Computed values

r2SCAN+SOC gives Sc2IrAg (P4/mmm, no. 123) a density of states within about 0.4 eV of the Fermi level of 0.563 states/eV per atom.